According to DFT (PBEsol), substitutional Ni on the Al site (site 1 of 3) in orthorhombic Ca2Pt3CuAl4 (C222, No. 21) (1 in every 12 substituted) has an electronic density of states near the Fermi level (within about 0.4 eV) of 0.508 states/eV per atom. According to hybrid DFT (HSE06), neutral antisite S on the Sn sublattice in monoclinic SnNi3S2Se2 (C2, No. 5) (32-atom simulation cell) has an electronic density of states near the Fermi level (within about 0.4 eV) of 0.499 states/eV per atom. At the vdW-DF3-opt1 level, neutral interstitial B in monoclinic Pd2AuAg2In2 (C2/m, No. 12) (28-atom simulation cell) shows an electronic density of states near the Fermi level (within about 0.4 eV) of 0.303 states/eV per atom. According to r2SCAN+D3(BJ), Nb substituting for W (site 3 of 3) in TaW3S4Se4 (Pm) (1 in 6) has an electronic density of states near the Fermi level (within about 0.4 eV) of 0.385 states/eV per atom. According to DFT (r2SCAN), PtAgCu2Al6 (Cm) has an electronic density of states near the Fermi level (within about 0.4 eV) of 0.248 states/eV per atom. At the r2SCAN+SOC level, orthorhombic HfTi2Ru4Al (Pmmm, No. 47) shows an electronic density of states near the Fermi level (within about 0.4 eV) of 0.370 states/eV per atom and an enthalpy of mixing ΔH_mix from the Pmmm end members Hf3Ru4Al and Ti3Ru4Al of 24.85 meV per atom. According to r2SCAN+SOC, a neutral Bi vacancy defect (next to 3 Al and 1 Ga) in rhombohedral GaAlBi2 (R3m, No. 160) (28-atom simulation cell) has an electronic density of states near the Fermi level (within about 0.4 eV) of 0.299 states/eV per atom. According to hybrid DFT (HSE06), substitutional Co on the Hf site (6-fold site) in tetragonal Hf3Ge2 (P4/mbm, No. 127) (x_Co = 8.33%) has an electronic density of states near the Fermi level (within about 0.4 eV) of 0.432 states/eV per atom. At the hybrid DFT (HSE06) level, substitutional Y on the W site in D019 WIr3 (P6_3/mmc, No. 194) (x_Y = 25%) shows an electronic density of states near the Fermi level (within about 0.4 eV) of 0.327 states/eV per atom. At the DFT (PBEsol) level, orthorhombic LaY3PtCu3 (Pmm2, No. 25) shows an electronic density of states near the Fermi level (within about 0.4 eV) of 0.809 states/eV per atom, a polycrystalline shear modulus in the Voigt-Reuss-Hill approximation of 22.34 GPa, a VRH Young's modulus of 61.02 GPa, a highest Gamma-point phonon wavenumber of the calculated cell of 170.5 1/cm, an enthalpy of mixing ΔH_mix from the Pmm2 end members Y4PtCu3 and La4PtCu3 of 8.391 meV per atom and a νH of 0.366. According to DFT (PBEsol), substitutional Te on the S site (6-fold site) in rhombohedral Ca3Sc3ZnS8 (R-3m, No. 166) (1 in every 16 substituted) has an electronic density of states near the Fermi level (within about 0.4 eV) of 0.214 states/eV per atom. At the TM level, tetragonal YbBi2O4I (P4/mmm, No. 123) shows an electronic density of states near the Fermi level (within about 0.4 eV) of 0.567 states/eV per atom. According to DFT (r2SCAN), orthorhombic Ti3MoSi4 (Cmc2_1, No. 36) has an electronic density of states near the Fermi level (within about 0.4 eV) of 0.556 states/eV per atom. According to rVV10, substitutional As on the S site (next to 2 Sn and 1 Zr) in monoclinic ZrTiSn2S8 (P2/m, No. 10) (1 in every 16 substituted) has an electronic density of states near the Fermi level (within about 0.4 eV) of 0.323 states/eV per atom. At the DFT-LDA level, substitutional P on the Se site (2-fold site) in orthorhombic Ag2TeSe4 (Pbam, No. 55) (1 in every 16 substituted) (remark: doubtful: the cells may differ in a second way, such as a distortion that only some of them made, so their differences needn't come from the stated change) shows an electronic density of states near the Fermi level (within about 0.4 eV) of 0.401 states/eV per atom. According to SOGGA, tetragonal Y2Au3AgGa4 (P-4m2, No. 115) has an electronic density of states near the Fermi level (within about 0.4 eV) of 0.464 states/eV per atom.